Calculated properties

Q: What does r²SCAN ΔSCF on r²SCAN+rVV10 geometries give for an F atom (bonded to Si of the surface; F-surface Si 1.57 Å) of reacted NF3 (split into FNO (with O from the slab, with no bond to the surface) and 2 × F (on Si)) on dried a-SiO2 with strained, exposed Si atoms and 1.4 free OH groups per nm² (coverage 0.69 per nm²) (remark: its lab check passed, but had no case like this; one small patch, and a learned potential made the glass; the surface is metastable, as it has a lower form; other products may be lower)?
A: The F 1s core-level binding energy (CLBE, from the surface's pre-adsorption vacuum level, aligned to one measured peak) is 692.39 eV.

Q: What does HSE06 on r²SCAN geometries give for an O atom (bonded to 2 In and 2 Zn; 2.84 Å from the defect) at an O vacancy holding one H (charge +1; as H on metal; the missing O was bonded to 1 In and 3 Zn; nearest metals Zn at 1.9 Å, In at 1.9 Å, Zn at 2.0 Å, Zn at 3.1 Å and Zn at 3.2 Å) in amorphous InGaZnO4 of low density (4.75 g/cm³) (remark: such values missed their lab check; a learned potential made the glass)?
A: The C_Q (e²qQ/h) of ¹⁷O is -2.57 MHz.